Computed values

- the reaction Rh(C2H4)Cl2* → RhCl2* + C2H4* on Rh(111): r²SCAN+rVV10//rev-vdW-DF2 (remark: the same calculation in rev-vdW-DF2 missed its lab check; the slab's lower magnetic state isn't used) forward activation barrier from the adsorbed reactant 0.41 eV
- cleavage of a bond to H in SiH3OCH(CH2N(CH3)2)(CH3)* forming SiH2OCH(CH2N(CH3)2)(CH3)* and H* on NiSi(111) terminated by a mixed Ni/Si layer: rev-vdW-DF2 (remark: this method missed its lab check; the saddle has no imaginary mode on a rigid slab; it probably has a faster way to split; DFT didn't follow the whole path) forward activation barrier from the adsorbed reactant 0.92 eV, TS energy vs. gas-phase reactant -0.22 eV
- the reaction PtI* → Pt* + I* on Si-terminated PtSi(011) (axes b < a < c): r²SCAN+rVV10//rev-vdW-DF2 (remark: the same calculation in rev-vdW-DF2 missed its lab check) forward activation barrier from the adsorbed reactant 0.20 eV
- reaction Ru(chd)* → Ru* + chd* on Ru/Si-terminated CsCl-type RuSi(110), chd: 1,3-cyclohexadiene: optB88-vdW//rev-vdW-DF2 (remark: the same calculation in rev-vdW-DF2 missed its lab check; only an estimate, as no saddle converged) forward activation barrier from the adsorbed reactant 1.96 eV
- Si2H6(a) → SiH3SiH2(a) + H(a) on Si-terminated t-MoSi2(112) predosed to a coverage of 7.3 O atoms/nm², A = 1.24 nm²: r²SCAN+rVV10//rev-vdW-DF2 (remark: the same calculation in rev-vdW-DF2 missed its lab check on clean surfaces' barriers; the surface itself rearranges; the layer rearranges into a lower form than its reference; the layer has a lower arrangement that the search missed; counts from the reactant's rearranged layer; may include a further rebuilding of the surface; a lower path may have been missed) forward activation barrier from the adsorbed reactant 0.39 eV, activation energy of the reverse reaction from the separately adsorbed products 1.32 eV
- splitting of surface-bound BOC(CH3)(CHC(CH3)(O)) into surface-bound acac and one B adatom on the (321) face of Mo, acac: acetylacetonate: optB88-vdW//rev-vdW-DF2 (remark: the same calculation in rev-vdW-DF2 missed its lab check) forward activation barrier from the adsorbed reactant 0.59 eV
- reaction Ni(CH2CHCH2)(Cp)* → Ni(CH2CHCH2)* + (Cp)* on Al/Ni-terminated NiAl(110) precovered with 2.1 CH2CHCH2 per nm², A = 0.94 nm²: RPBE//rev-vdW-DF2 (remark: a lower path may have been missed; DFT didn't follow the whole path; the reactant is unbound in this method, so this means little) forward activation barrier from the adsorbed reactant 1.49 eV
- the reaction BHOH* → BOH* + H* on Ru(0001): r²SCAN+rVV10//rev-vdW-DF2 (remark: the same calculation in rev-vdW-DF2 missed its lab check; a bond is so stretched that an adsorbate may be little more than its pieces) forward activation barrier from the adsorbed reactant 0.00 eV
- reaction SiN(C(CH3)(NCH3))(CH3)* → Me-amd* + Si* on Si-terminated NiSi2(111), Me-amd: N,N'-dimethylacetamidinate: RPBE//rev-vdW-DF2 forward activation barrier from the adsorbed reactant 0.68 eV
- the reaction PO* → O* + P* on Al/Sc-terminated Al3Sc(111): rev-vdW-DF2 (remark: this method missed its lab check; the saddle has no imaginary mode on a rigid slab) forward activation barrier from the adsorbed reactant 0.26 eV
- the reaction cyclo[CH(O)CHCHCHCH]* → (Cp)* + O* on W(110): RPBE//rev-vdW-DF2 forward activation barrier from the adsorbed reactant 0.27 eV
- ligand-loss step (cyclo[C(CH2)CHCHCHCH])Ir(COD)(ad) → cyclo[C(CH2)CHCHCHCH](ad) + Ir(COD)(ad) on the (211) facet of Ir, cod: 1,5-cyclooctadiene: r²SCAN+rVV10//rev-vdW-DF2 (remark: the same calculation in rev-vdW-DF2 missed its lab check) forward activation barrier from the adsorbed reactant 0.42 eV
- reaction Mo((CH3)3CNH)((CH3)3CN)(NH)* → Mo((CH3)3CNH2)((CH3)3CN)N* on Mo/N-terminated β-Mo2N(001): rev-vdW-DF2 (remark: this method missed its lab check) forward activation barrier from the adsorbed reactant 2.02 eV
- reaction Ta((CH3)3CN)(N(CH3)2)3(NH3)* → Ta((CH3)3CN)(N(CH3)2)3(NH2)* + H* on N-terminated ε-TaN(10-11): RPBE//rev-vdW-DF2 (remark: further bonds break past the saddle) forward activation barrier from the adsorbed reactant 0.49 eV
- the reaction Al(N(CH3)3)* → Al* + N(CH3)3* on Al-terminated θ-CuAl2(001): r²SCAN+rVV10//rev-vdW-DF2 (remark: the same calculation in rev-vdW-DF2 missed its lab check) forward activation barrier from the adsorbed reactant 0.54 eV
- SiI2CH2CHCH2(a) → CH2CHCH2(a) + SiI2(a), CoSi(100), Co/Si termination: RPBE//rev-vdW-DF2 (remark: a pose with a barely broken bond is lower; close to its periodic image, so may depend on the cell's size) forward activation barrier from the adsorbed reactant 0.77 eV